Computed values

YFeNi<sub>2</sub>Pt<sub>2</sub> (#38) was studied in r²SCAN, where its magnetic moment equals 0.69 μB per atom.

MgCoTi2O6 (R3, rhombohedral) was studied in DFT-LDA, where its magnetic moment equals 0.30 μB per atom.

A (100) slab of vanadium dioxide(R) (slab thickness = 9.1 Å) was studied in GGA-PBEsol, where its magnetic moment equals 0.33 μB per atom.

Within DFT-LDA, the (11-20) surface of IrCo (R-3m) (5.2 Å film) (remark: doubtful) is found to have a magnetic moment of 0.77 μB per atom.

Within DFT-LDA, Heusler MnCo<sub>2</sub>Si is found to have a magnetic moment of 1.25 μB per atom. Measurements on MnCo2Si (Fm-3m) find a saturation moment per atom of 1.27 μB (full-Heusler, bulk).

Within GGA-PBEsol, the (010) surface of FeCoB2 (Pmc21) (11.7 Å film) is found to have a magnetic moment of 0.36 μB per atom.

A (010) film of TiRuO4 (about 13 Å thick ({110} on the underlying tetragonal axes), with Se for the outermost O) was studied in WC, where its magnetic moment equals 0.11 μB per atom.

Within GGA-PBE, the (001) surface of CrF2 (P21/c) (11.8 Å film) is found to have a magnetic moment of 1.33 μB per atom.

A (110) slab of RuCoPtNi (#99) (slab thickness = 7.4 Å) was studied in r²SCAN, where its magnetic moment equals 0.79 μB per atom.

Within DFT-LDA, the (110) surface of MnNiAl2 (P4/mmm) (7.9 Å film) is found to have a magnetic moment of 0.65 μB per atom.

Within DFT-LDA, a free-standing 2D crystal of TiCrBr<sub>3</sub>Cl<sub>3</sub> is found to have a magnetic moment of 0.50 μB per atom.

Within GGA-PBE, a (0001) slab of dhcp cobalt (slab thickness = 13.9 Å) is found to have a magnetic moment of 1.67 μB per atom.

Within revPBE, a (0001) film of Ru2Ir (about 13 Å thick ({111} on the underlying cubic axes), with Co for the outermost Ru) is found to have a magnetic moment of 0.62 μB per atom.

Within GGA-PBEsol, a (0001) slab of Mn<sub>3</sub>Sn (#194) (slab thickness = 4.2 Å) is found to have a magnetic moment of 2.00 μB per atom.

A free-standing 2D crystal of 2H-vanadium disulfide (#194) (1-layer) was studied in PBE+D3(BJ), where its magnetic moment equals 0.32 μB per atom.

Within r²SCAN, TiLi (#221) is found to have a magnetic moment of 0.56 μB per atom.